Q: What does DD-PBE0 on HSE06 geometries give for Sn on Ga's site next to a vacancy of Ga in wurtzite GaN (P63mc) (charge 0, spin 1, about Cs symmetry, nucleus: Ga with 4 N at 1.92 to 1.96 Å, 1.92 Å from the atom with the most spin, mean of 2 alike)?
A: The quadrupole coupling eQVzz/h of ⁶⁹Ga is 11.6 MHz and the net spin on the atom (in its Voronoi cell) is -0.004 electrons.